Simulation summary

| formula | space group | system | theory | remark | result |
|---|---|---|---|---|---|
| YRhPt | Imma, No. 74 | neutral missing Rh atom (V_Rh), 36-site supercell | PBEsol | doubtful: it relaxed to a cell whose proportions differ from the given one's by over 8% | density of states within about 0.4 eV of the Fermi energy 0.739 states/eV per atom |
| Sc₃AuIn₂ | P4/mmm, No. 123 | - | r2SCAN+SOC | - | density of states within about 0.2 eV of the Fermi energy 0.677 states/eV per atom |
| CaAlSiO₄F | C2/c, No. 15 | - | HSE06 | - | calculated widest band gap in the vicinity of the Fermi level 7.235 eV; calculated E_gap (HOMO-LUMO) 7.235 eV |
| NbCuAl | I4mm, No. 107 | (100) surface plane, 7.2-Å-thick slab | HISS | doubtful: it includes the strain energy of another functional's geometry | surface energy γ 2.48 J/m2 |
| CuGa5Te8 | C2 | neutral Te vacancy (site 3 of 4), 42-atom cell | PBEsol0 | - | calculated widest band gap in the vicinity of the Fermi level 1.541 eV; calculated E_gap (HOMO-LUMO) 1.541 eV |
| Ti₃W₄ | Fmm2, No. 42 | (100) surface plane, 7.9-Å-thick slab | HISS | - | vacuum work function 3.73 eV |
| Y₂PtAl₆Ge₄ | R-3m, No. 166 | neutral missing Pt atom (V_Pt), relative to the pure elements, supercell of 52 atoms | r2SCAN+SOC | doubtful: it includes the strain energy of another functional's geometry | energy of formation 5.02 eV |
| Mg₃WN₃ | Cmcm, No. 63 | O substitutional on N (O_N) (site 1 of 2), O doping level: 8.33% | r²SCAN | - | unit-cell edge length a 8.389 Å; b lattice parameter 8.655 Å; cell parameter along the c axis 4.398 Å; average of the 6 shortest interatomic distances from the doping site 2.172 Å; volume change per atom -0.606 % |